r2SCAN predicts that the Mg_{B}-V_{N} complex in boron nitride (F-43m) (charge -2, atom: Mg with 3 N at 1.90 Å and 3 B at 2.03 to 2.32 Å, part of the defect) (remark: the ground state's spin is unsure) has a ground-state Bader charge of Mg of 1.57 e.

r2SCAN on r2SCAN+rVV10 geometries predicts that a Mg atom (bonded to 6 C, and to F of the surface) of intact adsorbed MgCp2 on HfO₂(-111) (monoclinic, fluorinated, F coverage 18.3 nm⁻²) (coverage 0.76 per nm²) (remark: the surface is metastable, as it has a lower form; partly dissociated, with a bond stretched by over 18%; a bond of the surface opens) has a ground-state Bader charge of Mg of 1.66 e, a Mg Bader charge (core-hole state, incl. hole charge) of 2.10 e and a number of electrons gained by the adsorbate on core-hole formation from Bader analysis, which overestimates the charge transfer of 0.13.